First-principles data

| Formula | Case | Method | Remark | Result |
|---|---|---|---|---|
| Ir (111), bare | reaction Ru(EtCp)2 → Ru(EtCp)* + EtCp* (Ru(EtCp)2 = bis(ethylcyclopentadienyl)ruthenium), simulation cell cross-section 1.02 nm² | r²SCAN+rVV10 | crowded by its periodic images | Ru-C interatomic distance at the TS geometry (min. of 5 bonds broken in the reaction) 2.30 Å; longest of the 5 scissile Ru–C bond lengths in the TS geometry 4.63 Å; lower limit on the imaginary-mode wavenumber at the TS 190 cm^-1 |
| alpha-cristobalite SiO$_{2}$(101) with 4.9 surface Si-H sites/nm² | reaction Ru(PhEt)(Et-chd) → RuC16H22(H)* (in which its Ru-C bond parts, with what it took from the surface in brackets; Ru(PhEt)(Et-chd) = (1-ethyl-1,4-cyclohexadiene)(ethylbenzene)ruthenium), simulation cell cross-section 1.63 nm² | r²SCAN+rVV10 | - | Ru–C separation at the saddle point for the bond that breaks 3.32 Å; lower limit on the imaginary-mode wavenumber at the TS 86 cm^-1 |
| clean distorted cubic-phase TaN(100) | reaction Ru(chd)(CO)3 → Ru(chd)(CO)2* + CO* (Ru(chd)(CO)3 = tricarbonyl(1,3-cyclohexadiene)ruthenium), simulation cell cross-section 1.54 nm² | r²SCAN+rVV10 | a structure isn't fully relaxed; the ideal slab's distortion is peculiar to this cell; the saddle may be that of another motion | Ru–C separation at the saddle point for the bond that breaks 3.41 Å; lower limit on the imaginary-mode wavenumber at the TS 22 cm^-1 |